Task: estimate the r²SCAN+rVV10 result for C9H12N2O3 [P-1, triclinic].
Answer: splitting of the top two valence bands 0.11 eV

Q: What does r²SCAN+rVV10 give for BaClSTl [R3m, rhombohedral]?
A: The splitting of the top two valence bands is 0.57 eV.

Q: What does r²SCAN+rVV10 give for C15H17ClN2 [P-1]?
A: The splitting of the top two valence bands is 0.15 eV.

Task: estimate the r²SCAN+rVV10 result for Br5InPb2 [P2_1/c, monoclinic].
Answer: splitting of the top two valence bands 0.03 eV

Q: What does r²SCAN+rVV10 give for As2Ge4Te7 [R-3m, rhombohedral]?
A: The splitting of the top two valence bands is 0.31 eV.

Q: What does r²SCAN+rVV10 give for Cs2O5Pu [P4/mmm, tetragonal]?
A: The splitting of the top two valence bands is 0.00 eV.

Task: estimate the r²SCAN+rVV10 result for C4H3ClO4 [P2_1/c, monoclinic].
Answer: splitting of the top two valence bands 0.00 eV

Task: estimate the r2SCAN meta-GGA result for CeAcTaN4 [Cmcm].
Answer: splitting of the top two valence bands 0.03 eV

Q: What does r2SCAN meta-GGA give for Cs2F4Ge [P2_1/m, monoclinic]?
A: The splitting of the top two valence bands is 0.00 eV.

Task: estimate the r²SCAN+rVV10 result for GaLiRb2Sb2 [Ibam, orthorhombic].
Answer: splitting of the top two valence bands 0.13 eV

Task: estimate the r2SCAN meta-GGA result for Cs2H2O7P2 [C2/c, monoclinic].
Answer: splitting of the top two valence bands 0.00 eV

Task: estimate the r²SCAN+rVV10 result for Rb3ScTe6Y2 [C2/m, monoclinic].
Answer: splitting of the top two valence bands 0.00 eV

Q: What does r²SCAN+rVV10 give for CsF5Pb2 [I4/mmm, tetragonal]?
A: The splitting of the top two valence bands is 0.03 eV.

Q: What does r2SCAN meta-GGA give for CaC2-III [C2/m]?
A: The splitting of the top two valence bands is 0.12 eV.

Task: estimate the r²SCAN+rVV10 result for C11H16ClN5O2 [Cc, monoclinic].
Answer: splitting of the top two valence bands 0.00 eV

Q: What does r²SCAN+rVV10 give for ClCuPSm [R-3m, rhombohedral]?
A: The splitting of the top two valence bands is 0.00 eV.

Task: estimate the r2SCAN meta-GGA result for Na3PaS4 [Cmmm, orthorhombic].
Answer: splitting of the top two valence bands 0.11 eV

Task: estimate the r2SCAN meta-GGA result for ordered Hf0.25Zr0.75O2 [I-42m, tetragonal].
Answer: splitting of the top two valence bands 0.00 eV

Q: What does r2SCAN meta-GGA give for Li2Mg3O6Pb [C2/m, monoclinic]?
A: The splitting of the top two valence bands is 0.00 eV.

Task: estimate the r2SCAN meta-GGA result for CdZnO2 [I-42d].
Answer: splitting of the top two valence bands 0.00 eV

Q: What does r2SCAN meta-GGA give for O4SrU [R-3m, rhombohedral]?
A: The splitting of the top two valence bands is 0.16 eV.

Task: estimate the r²SCAN+rVV10 result for Ba4SnI4 [C2/m].
Answer: splitting of the top two valence bands 0.38 eV

Q: What does r²SCAN+rVV10 give for KNaCa2Br6 [R3]?
A: The splitting of the top two valence bands is 0.01 eV.

Task: estimate the r²SCAN+rVV10 result for KMgSb [P4/nmm, tetragonal].
Answer: splitting of the top two valence bands 0.00 eV